First-principles data

compound, space group, system, functional, remark, result
AuAl2, Fm-3m, "Br interstitial (Br(i)), most favorable site, Br coordination: 4 Al + 1 Au, host Au off-lattice", r²SCAN, -, Bader charge on Br -1.04 e; QTAIM atomic basin volume of Br 29.0 Å3
added bromine atom in amorphous Ti37Al27C36, -, "in one cell, at the most stable site, with nearby atoms Al 2.47, Al 2.76, Ti 2.77, Ti 2.77, Ti 2.87 Å away", r²SCAN, "a most stable site has a host atom moved to another place, and a lower one may have been missed; a learned potential made the glass", Bader charge on Br -0.93 e; partial atomic volume Ω_Br (rough estimate) 22.7 Å3; largest shift in a host atom's position (one aluminum atom) 2.60 angstrom
(111) surface of iridium with 25% of its fcc hollows occupied by oxygen in a 2×2 superstructure, -, "Br atom (bonded to Si, and to Ir of the surface; one of 3 alike) of intact adsorbed SiBr4, adsorbate coverage of 0.98 per nm²", r²SCAN on r²SCAN+rVV10 geometries, "at best metastable, as a reacted form is lower", "Q_Bader of Br (ground state) -0.37 e; final-state Bader charge of Br, including the core-hole charge 0.07 e; adsorbate's uptake of Bader electrons in response to core ionisation (overstates the charge transfer) 0.71; max–min spread in initial-state Br 3d5/2 chemical shifts among like atoms 0.11 eV"
PtAl2, Fm-3m, "Br trapped at a vacancy of Pt, Br next to 8 Al", r²SCAN, -, Bader charge on Br -1.09 e; QTAIM atomic basin volume of Br 29.6 Å3